Computed values

Task: estimate the LDA (VWN) result for a free-standing 2D crystal of tolbachite (CuCl$_2$) (3L).
Answer: magnetization M 0.0 μB/atom

Q: What does r2SCAN meta-GGA give for orthorhombic Ca$_8$BiSb$_3$O$_2$ in Amm2?
A: The formation energy per atom is -1.8 eV per atom.

Task: estimate the DFT (PBE) result for Ca2SeTe in R-3m.
Answer: a-axis lattice constant 4.363 angstrom, length of lattice vector c 21.47 angstrom, crystal density 4.035 g/cc, nearest-neighbor distance averaged over all atoms 3.058 angstrom and shortest interatomic distance d$_{min}$ 3.024 angstrom

Q: What does DFT (PBEsol) give for the point defect V$_\text{Cs}^{0}$ in cubic Cs$_2$LiIrC$_6$N$_6$ in Fm-3m (supercell of 32 atoms)?
A: The average outward movement of the atoms coordinating the defect site is 0.031 angstrom and the maximum change in position of a host atom is 0.101 angstrom.

Task: estimate the PBE+D3(BJ) result for a free-standing 2D crystal of trigonal In$_2$SeS in P-3m1 (2L).
Answer: VBM depth below vacuum 5.8 eV

Task: estimate the vdW-DF-C09 result for the (010) face of orthorhombic TaW$_3$ in Cmmm (9.0 Å thick).
Answer: work function φ 4.6 eV

Q: What does DFT (PBE) give for the (110) face of cubic ZrN (14.5 Å thick) (remark: doubtful: it includes the strain energy of another functional's geometry)?
A: The surface formation energy is 2.6 J m-2.

Task: estimate the DFT (PBE) result for the (001) face of tetragonal LiNiO$_2$ in I4$_1$/amd (8.3 Å thick).
Answer: electronic density of states near the Fermi level (within about 0.2 eV) 0.481 states/eV per atom

Q: What does bond-order (force field) give for Cd4ZnTe5 in Imm2 (remark: without LO-TO splitting)?
A: The highest phonon wavenumber at q = 0 (without LO–TO splitting) is 230 1/cm.

Task: estimate the rev-vdW-DF2 result for the point defect Br$_\text{Se}$ in hexagonal WMo$_3$Se$_2$Te$_6$ in P-6m2 (substituted fraction x = 1/6).
Answer: a-axis lattice constant 3.480 angstrom, length of lattice vector c 27.62 angstrom, average distance from the dopant site to its 3 nearest neighbors 2.678 angstrom and ΔV$_{atom}$/V$_{atom}$ 0.189 %

Q: What does DFT (PBEsol) give for Fe3Co3NiPd2 in P31m?
A: The degree of spin polarisation around E$_F$ is -72.31 % and the maximum local spin moment is 2.615 μ_B.

Q: What does DFT (PBE) give for the point defect V$_\text{Ge}^{0}$ in tetragonal Si$_2$CGe in P-4m2 (32-atom supercell, referenced to the pure elements) (remark: doubtful)?
A: The formation energy is -1.6 eV.

Q: What does DFT (PBEsol) give for the point defect V$_\text{O}^{0}$ (site 2 of 3) in monoclinic Mg$_6$O$_5$S in P2/m (supercell of 24 atoms)?
A: The average outward movement of the atoms coordinating the defect site is 0.016 angstrom and the maximum change in position of a host atom is 0.044 angstrom.

Task: estimate the PBEsol+D3 result for the point defect V$_\text{F}^{0}$ in rhombohedral K$_3$CO$_3$F in R-3c (supercell of 32 atoms).
Answer: total spin magnetic moment of the cell 1 μ_B and maximum local spin moment 0.144 μ_B

Q: What does DFT (PBE) give for a (100) film of Ba2PdO3 (about 10 Å thick, with Ca for the outermost Ba)?
A: The electronic density of states near the Fermi level (within about 0.2 eV) is 0.276 states/eV per atom.

Task: estimate the PBE0@PBE result for the (001) face of rock-salt PbSe (9.3 Å thick).
Answer: VBM depth below vacuum 5.2 eV

Task: estimate the TPSS result for the (110) surface of AlSb in F-43m (8.7 Å film) (remark: doubtful: it includes the strain energy of another functional's geometry).
Answer: surface formation energy 0.5 J m-2

Task: estimate the DFT (PBEsol) result for Sc5InN6 in C2/m.
Answer: lowest zone-center optical phonon frequency (negative if imaginary) 126.6 1/cm

Task: estimate the DFT (PBEsol) result for α-Fe.
Answer: magnetization M 2.1 μB/atom
Measurements on Fe (Im-3m) find a saturation moment per atom of 2.2 μB (bcc, 0 K).

Q: What does MACE-MPA-0 (machine-learned potential) give for the (010) face of orthorhombic FePdNi in Imm2 (7.0 Å thick)?
A: The surface formation energy is 2.0 J m-2.

Q: What does PET-OMAD-S (machine-learned potential) give for rhombohedral SnBiSbTe$_4$ in R3m (remark: doubtful: it includes the strain energy of another functional's geometry)?
A: The formation energy per atom is -0.2 eV per atom.

Q: What does PBE+D3(BJ) give for trigonal In$_4$TeSe$_2$S in P3m1?
A: The polycrystalline shear modulus in the Voigt-Reuss-Hill approximation is 13.86 GPa, the VRH Young's modulus is 35.68 GPa, the C$_{11}$ is 61.21 GPa and the C$_{12}$ is 20.70 GPa.

Task: estimate the r2SCAN meta-GGA result for monoclinic MgCd$_4$HgSeS$_5$ in Cm.
Answer: electron band mass 0.15 m0

Task: estimate the DFT (PBE) result for the point defect V$_\text{As}^{0}$ (site 4 of 6) in monoclinic AlB$_5$As$_6$ in Pm (supercell of 24 atoms) (remark: doubtful: the moment doesn't fit the electron count, so bands are partly filled on this k-mesh).
Answer: calculated HOMO-LUMO gap 0.000 eV